According to LDA, monolayer PbSnSeTe adopting the SnS structure, with Sn and Se located above Pb and Te (in a form with no polar shift, on its own relaxed lattice) (remark: not checked against measurements) has a relative energy E_rel with the polar configuration as reference of 26.00 meV per 4-atom cell.